Computed values

LiPaCSe in R-3m
functional: r²SCAN
distance to the next valence band: 1.04 eV

C<sub>8</sub>H<sub>16</sub>Cl<sub>5</sub>NbO<sub>2</sub> in P-1
functional: r2SCAN+rVV10
distance to the next valence band: 0.01 eV

PbBe<sub>2</sub>(PO<sub>4</sub>)<sub>2</sub> in P2<sub>1</sub>/c
functional: r²SCAN
distance to the next valence band: 0.00 eV

C4H6S4 in P21/c
functional: r2SCAN+rVV10
distance to the next valence band: 0.00 eV

KPbB<sub>5</sub>O<sub>9</sub> in P2<sub>1</sub>/c
functional: r²SCAN
distance to the next valence band: 0.00 eV

PbTcO4Cl in C2/m
functional: r2SCAN+rVV10
distance to the next valence band: 0.27 eV

Ca3Y2UN6 in C2/m
functional: r²SCAN
distance to the next valence band: 0.00 eV

orthorhombic samarium aluminate
functional: r²SCAN
distance to the next valence band: 0.00 eV

Ag3BiSe3 in R-3
functional: r2SCAN+rVV10
distance to the next valence band: 0.07 eV

LiTl<sub>2</sub>GaF<sub>6</sub> in Fm-3m
functional: r²SCAN
distance to the next valence band: 0.00 eV

C<sub>14</sub>H<sub>13</sub>NO<sub>6</sub> in P-1
functional: r2SCAN+rVV10
distance to the next valence band: 0.00 eV

Li<sub>4</sub>MgN<sub>3</sub>H<sub>3</sub> in Imm2
functional: r²SCAN
distance to the next valence band: 0.25 eV